Computed values

compound  case  theory  remark  result
amorphous InGaZnO4 with a low mass density of 5.24 g cm⁻³  In atom (bonded to 6 O at 2.11 to 2.28 Å), defect-free, melt-quenched sample 8  r2SCAN  such values missed their lab check, which had only other elements; a learned potential made the glass  ¹¹⁵In NQCC (C_Q) -149 MHz; asymmetry η_Q of the quadrupole coupling tensor 0.25
amorphous oxide with a metal composition of In:Ga:Zn = 3:1:2  In atom (bonded to 5 O; 3.57 Å from the defect) at an O vacancy holding one H (charge +1; as H on metal; the missing O was bonded to 2 In, 1 Ga and 1 Zn; nearest metals Zn at 2.0 Å, In at 2.1 Å, Ga at 2.3 Å, In at 2.5 Å and Zn at 3.2 Å)  HSE06 on r2SCAN geometries  such values missed their lab check, which had only other elements; a learned potential made the glass  ¹¹⁵In NQCC (C_Q) -248 MHz
amorphous InGaO_x (In/Ga = 3/1)  In atom (bonded to 5 O at 2.10 to 2.17 Å), defect-free, melt-quenched sample 4  r2SCAN  such values missed their lab check, which had only other elements; a learned potential made the glass  ¹¹⁵In NQCC (C_Q) 185 MHz; asymmetry η_Q of the quadrupole coupling tensor 0.37
amorphous In-Ga-Zn oxide (In:Ga:Zn = 2:1:1)  In atom (bonded to 6 O; 2.70 Å from the defect) at interstitial H (charge +1; as a hydroxyl; nearest metals In at 2.7 Å, In at 2.7 Å, In at 2.8 Å, In at 3.2 Å and Ga at 3.4 Å)  r2SCAN  such values missed their lab check, which had only other elements; a learned potential made the glass  ¹¹⁵In NQCC (C_Q) 140 MHz; asymmetry η_Q of the quadrupole coupling tensor 0.76
amorphous In2O3  In atom (bonded to 5 O; 3.76 Å from the defect) at an O vacancy holding one H (charge +1; as H on metal; the missing O was bonded to 3 In; nearest metals In at 2.0 Å, In at 2.2 Å, In at 2.5 Å, In at 3.2 Å and In at 3.7 Å)  HSE06 on r2SCAN geometries  such values missed their lab check, which had only other elements; a learned potential made the glass; the sign means little, as η is near 1  ¹¹⁵In NQCC (C_Q) -207 MHz
amorphous In-Ga oxide (In:Ga = 1:1)  In atom (bonded to 6 O at 2.03 to 2.31 Å), defect-free, quenched sample 3  LAK on r2SCAN geometries  such values missed their lab check, which had only other elements; a learned potential made the glass  ¹¹⁵In NQCC (C_Q) -234 MHz
amorphous oxide with a metal composition of In:Ga:Zn = 1:4:1  In atom (with a share of the trapped electrons; neighbours O at 2.10, 2.13 and 2.59 Å; nearest metal In at 2.88 Å; 2.77 Å from the defect) at interstitial H (charge -1; as a hydroxyl; nearest metals Ga at 2.6 Å, In at 2.7 Å, In at 2.8 Å, In at 2.9 Å and Zn at 2.9 Å)  LAK on r2SCAN geometries  such values missed their lab check, which had only other elements; a learned potential made the glass; metals trap two of the electrons, and in HSE06 such forms are almost never as stable as charge +1; includes a lasting rearrangement of the glass  ¹¹⁵In NQCC (C_Q) -505 MHz; asymmetry η_Q of the quadrupole coupling tensor 0.86
amorphous oxide with a metal composition of In:Ga:Zn = 4:2:3  In atom (bonded to 6 O at 2.10 to 2.31 Å), defect-free, melt-quenched sample 1  HSE06 on r2SCAN geometries  such values missed their lab check, which had only other elements; a learned potential made the glass  ¹¹⁵In NQCC (C_Q) 147 MHz
amorphous oxide with a metal composition of In:Ga:Zn = 1:3:2  In atom (bonded to 6 O; 3.89 Å from the defect) at an O vacancy holding two H (charge +2; as one H on metal and a hydroxyl; the missing O was bonded to 2 In and 1 Ga; nearest metals Ga at 1.9 Å, In at 2.1 Å, In at 2.2 Å, Ga at 3.2 Å and Ga at 3.2 Å)  LAK on r2SCAN geometries  such values missed their lab check, which had only other elements; a learned potential made the glass  ¹¹⁵In NQCC (C_Q) -262 MHz
amorphous In-Zn oxide (In:Zn = 1:3)  In atom (bonded to 6 O; 3.48 Å from the defect) at an O vacancy holding two H (charge 0; as two H on metals; the missing O was bonded to 2 In and 2 Zn; nearest metals Zn at 1.9 Å, Zn at 2.3 Å, In at 2.4 Å, In at 2.6 Å and Zn at 2.7 Å)  HSE06 on r2SCAN geometries  such values missed their lab check, which had only other elements; a learned potential made the glass; includes a lasting rearrangement of the glass; the sign means little, as η is near 1  ¹¹⁵In NQCC (C_Q) -167 MHz
amorphous oxide with a metal composition of In:Ga:Zn = 2:1:2  In atom (bonded to 6 O at 2.07 to 2.56 Å), defect-free, melt-quenched sample 1  r2SCAN  such values missed their lab check, which had only other elements; a learned potential made the glass  ¹¹⁵In NQCC (C_Q) -226 MHz; asymmetry η_Q of the quadrupole coupling tensor 0.67
amorphous InZnO_x (In/Zn = 1/2)  In atom (with a share of the trapped electrons; neighbours O at 2.14, 2.15 and 2.17 Å; nearest metal Zn at 2.63 Å; 1.3 Å from the defect) at an O vacancy (charge 0; the missing O was bonded to 1 In and 3 Zn; nearest metals In at 1.3 Å, Zn at 1.7 Å, Zn at 2.4 Å, Zn at 2.6 Å and Zn at 3.5 Å)  LAK on r2SCAN geometries  such values missed their lab check, which had only other elements; a learned potential made the glass; the sign means little, as η is near 1  ¹¹⁵In NQCC (C_Q) -329 MHz; asymmetry η_Q of the quadrupole coupling tensor 0.85